HSE03+SOC run on hcp Sn (P6_3/mmc), (10-11) surface plane, 10.2-Å-thick slab finished: DOS within ~0.2 eV of E_F = 0.538 states/eV per atom
HSEsol+SOC run on Mg2YAg (F-43m), (110) surface, 7.4 Å film finished: DOS within ~0.2 eV of E_F = 0.638 states/eV per atom
r²SCAN+D3(BJ) run on ordered WS0.5Te1.5 (Pm), freestanding sheet, 1-layer finished: DOS within ~0.2 eV of E_F = 0.192 states/eV per atom
HSE run on Cu2Al, slab model of the (001) surface, ~11 Å thick, outermost Al replaced by Sn finished: DOS within ~0.2 eV of E_F = 0.259 states/eV per atom
r²SCAN+SOC run on LaSc5Al4 (P4/mmm), (101) surface plane, 13.2-Å-thick slab finished: DOS within ~0.2 eV of E_F = 0.817 states/eV per atom
GGA-PBEsol run on ScIrAl2 (Cmcm), (001) surface, 10.5 Å film finished: DOS within ~0.2 eV of E_F = 0.534 states/eV per atom
HSE run on Au6Ag5In, slab model of the (001) surface, ~12 Å slab cut parallel to {110} of the tetragonal parent structure, with Pd occupying the outermost Au sites finished: DOS within ~0.2 eV of E_F = 0.241 states/eV per atom
GGA-PBEsol run on WPt3Cu2 (P4/mmm), (101) surface plane, 5.4-Å-thick slab finished: DOS within ~0.2 eV of E_F = 0.777 states/eV per atom